Simulation summary

clean amorphous Al<sub>2</sub>O<sub>3</sub>, surface Al atom (bonded to 4 O; 2.4 Å below the adsorbate-free surface's top heavy atom) beside intact adsorbed ZnEt2, areal coverage of 0.90 per square nanometer
functional: r2SCAN ΔSCF on r2SCAN+rVV10 geometries
remark: its lab check passed, but had no case like this; one small patch, and a learned potential made the glass; its calibration, in a metal, may not carry over; at best metastable, as a reacted form is lower; a bond of the surface opens
binding energy E<sub>b</sub> of the aluminum 2p3/2 level with respect to the vacuum level of the surface without adsorbates (calibrated to one measured line): 80.17 eV

bare (100)-oriented germanium surface with asymmetric dimers in a primitive (2×2) pattern, Al atom (bonded to 2 C and Cl, and to Ge of the surface) of intact adsorbed AlMe2Cl, areal coverage of 0.78 per square nanometer
functional: PBEsol ΔSCF on r2SCAN+rVV10 geometries
remark: its lab check passed, but had no case like this; its calibration, in a metal, may not carry over; at best metastable, as a reacted form is lower
binding energy E<sub>b</sub> of the aluminum 2p3/2 level with respect to the vacuum level of the surface without adsorbates (calibrated to one measured line): 77.58 eV

clean AlN(10-10) surface, surface Al atom (bonded to 3 N, and to N of the adsorbate; level with the adsorbate-free surface's top heavy atom) beside reacted SiH3(NMe2) (split into C2H8NSi (on Al and N) and H (on Al)), areal coverage of 1.08 per square nanometer
functional: HSE06 ΔSCF on r2SCAN+rVV10 geometries
remark: its lab check passed, but had no case like this; its calibration, in a metal, may not carry over; other products may be lower
binding energy E<sub>b</sub> of the aluminum 2p3/2 level with respect to the vacuum level of the surface without adsorbates (calibrated to one measured line): 77.67 eV

Cu(110) (clean surface), Al atom (in C2H6Al; bonded to 2 C, and to 5 Cu of the surface) of the adsorbed product of the step AlMe3 → AlMe2* + Me*, areal coverage of 0.93 per square nanometer
functional: PBEsol ΔSCF on r2SCAN+rVV10 geometries
remark: its lab check passed, but had no case like this; its calibration, in a metal, may not carry over; the product may have lower forms
Al 2p3/2 binding energy (referenced to the Fermi level, calibrated to one measured line): 72.64 eV

hydroxylated monoclinic ZrO2(001), with 7.5 bridging OH per nm², Al atom (in AlCl2; bonded to 2 Cl, and to 3 O of the surface) of the adsorbed product of the step O-H* + AlCl3 → O-AlCl2* + HCl, coverage 0.93 per nm²
functional: HSE06 ΔSCF on r2SCAN+rVV10 geometries
remark: its lab check passed, but had no case like this; its calibration, in a metal, may not carry over; the product may have lower forms
binding energy E<sub>b</sub> of the aluminum 2p3/2 level with respect to the vacuum level of the surface without adsorbates (calibrated to one measured line): 79.16 eV

OH-terminated m-HfO<sub>2</sub>(-111) (terminal OH: 2.3 nm⁻², bridging OH: 2.3 nm⁻²), Al atom (in C3H8AlO2; bonded to 2 O, and to 2 O of the surface) of the adsorbed product of the step O-AlMe(OiPr)* + H2O → O-Al(OH)(OiPr)* + CH4 (earlier: AlMe2(OiPr) monomer binds at O-H and loses Me as CH4), areal coverage of 0.76 per square nanometer
functional: r2SCAN ΔSCF on r2SCAN+rVV10 geometries
remark: its lab check passed, but had no case like this; its calibration, in a metal, may not carry over; the product may have lower forms
binding energy E<sub>b</sub> of the aluminum 2p3/2 level with respect to the vacuum level of the surface without adsorbates (calibrated to one measured line): 78.97 eV

hydroxylated hexagonal La<sub>2</sub>O<sub>3</sub>(0001) surface at a coverage of 10.0 OH nm⁻², Al atom (in C3H7AlO; bonded to O, and to 3 O of the surface) of the adsorbed product of the step O-H* + O-AlMe(OiPr)* → (O)2Al(OiPr)* + CH4 (earlier: AlMe2(OiPr) monomer binds at O-H and loses Me as CH4), areal coverage of 0.83 per square nanometer
functional: PBEsol ΔSCF on r2SCAN+rVV10 geometries
remark: its lab check passed, but had no case like this; one of several forms of this termination; the surface is metastable, as it has a lower form; its calibration, in a metal, may not carry over; the product may have lower forms; a little less sure, as it converged slowly
binding energy E<sub>b</sub> of the aluminum 2p3/2 level with respect to the vacuum level of the surface without adsorbates (calibrated to one measured line): 76.46 eV

clean InP(110) surface, Al atom (in C2H6Al; bonded to 2 C, and to 2 P of the surface) of the adsorbed product of the step AlMe3 → AlMe2* + Me*, areal coverage of 0.68 per square nanometer
functional: r2SCAN ΔSCF on r2SCAN+rVV10 geometries
remark: its lab check passed, but had no case like this; its calibration, in a metal, may not carry over; the product may have lower forms
binding energy E<sub>b</sub> of the aluminum 2p3/2 level with respect to the vacuum level of the surface without adsorbates (calibrated to one measured line): 77.98 eV

clean MgO(100) surface, Al atom (in C2H6Al; bonded to 2 C, and to 2 O and 2 Mg of the surface) of the adsorbed product of the step AlMe3 → AlMe2* + Me*, areal coverage of 0.71 per square nanometer
functional: HSE06 ΔSCF on r2SCAN+rVV10 geometries
remark: its lab check passed, but had no case like this; its calibration, in a metal, may not carry over; the product may have lower forms
binding energy E<sub>b</sub> of the aluminum 2p3/2 level with respect to the vacuum level of the surface without adsorbates (calibrated to one measured line): 77.29 eV

Si<sub>3</sub>N<sub>4</sub>(10-10) (β phase, NH<sub>2</sub>: 4.5 nm⁻², NH: 4.5 nm⁻²), Al atom (bonded to 2 C and Cl, and to N of the surface) of intact adsorbed AlMe2Cl, areal coverage of 0.76 per square nanometer
functional: HSE06 ΔSCF on r2SCAN+rVV10 geometries
remark: its lab check passed, but had no case like this; its calibration, in a metal, may not carry over
binding energy E<sub>b</sub> of the aluminum 2p3/2 level with respect to the vacuum level of the surface without adsorbates (calibrated to one measured line): 77.56 eV

amorphous SiO2 with 4.1 OH per nm², Al atom (in AlBr; bonded to Br, and to 3 O of the surface) of the adsorbed product of the step O-H* + O-AlBr2* → (O)2AlBr* + HBr (earlier: AlBr3 monomer binds at O-H and loses Br as HBr), coverage 0.69 per nm²
functional: HSE06 ΔSCF on r2SCAN+rVV10 geometries
remark: its lab check passed, but had no case like this; one small patch, and a learned potential made the glass; the surface is metastable, as it has a lower form; its calibration, in a metal, may not carry over; the product may have lower forms
binding energy E<sub>b</sub> of the aluminum 2p3/2 level with respect to the vacuum level of the surface without adsorbates (calibrated to one measured line): 80.89 eV

amorphous Ta<sub>2</sub>O<sub>5</sub> surface with OH at an areal density of 4.7 nm⁻², Al atom (in C3H7AlO; bonded to O, and to 3 O of the surface) of the adsorbed product of the step O-H* + O-AlMe(OiPr)* → (O)2Al(OiPr)* + CH4 (earlier: AlMe2(OiPr) monomer binds at O-H and loses Me as CH4), areal coverage of 0.79 per square nanometer
functional: PBEsol ΔSCF on r2SCAN+rVV10 geometries
remark: its lab check passed, but had no case like this; one small patch, and a learned potential made the glass; the surface is metastable, as it has a lower form; its calibration, in a metal, may not carry over; the product may have lower forms
binding energy E<sub>b</sub> of the aluminum 2p3/2 level with respect to the vacuum level of the surface without adsorbates (calibrated to one measured line): 79.15 eV

Ir(111) (clean surface), Al atom (in C2H6Al; bonded to 2 C, and to 3 Ir of the surface) of the adsorbed product of the step AlHMe2 → AlMe2* + H*, areal coverage of 0.98 per square nanometer
functional: PBEsol ΔSCF on r2SCAN+rVV10 geometries
remark: its lab check passed, but had no case like this; its calibration, in a metal, may not carry over; the product may have lower forms
Al 2p3/2 binding energy (referenced to the Fermi level, calibrated to one measured line): 72.58 eV

NH/TiN(111) (1 ML, bulk-continuation N sites), Al atom (bonded to 3 C, and to N of the surface) of intact adsorbed AlEt3, areal coverage of 1.08 per square nanometer
functional: PBEsol ΔSCF on r2SCAN+rVV10 geometries
remark: its lab check passed, but had no case like this; an idealized termination; its calibration, in a metal, may not carry over; the hole is probably overscreened in this small cell
Al 2p3/2 binding energy (referenced to the Fermi level, calibrated to one measured line): 72.40 eV

OH-terminated anatase TiO<sub>2</sub>(001) (4.7 terminal OH nm⁻²), Al atom (in AlCl2; bonded to 2 Cl, and to 2 O of the surface) of the adsorbed product of the step O-H* + AlCl3 → O-AlCl2* + HCl, areal coverage of 0.78 per square nanometer
functional: PBEsol ΔSCF on r2SCAN+rVV10 geometries
remark: its lab check passed, but had no case like this; the real surface's full reconstruction is left out; its calibration, in a metal, may not carry over; the product may have lower forms
binding energy E<sub>b</sub> of the aluminum 2p3/2 level with respect to the vacuum level of the surface without adsorbates (calibrated to one measured line): 79.69 eV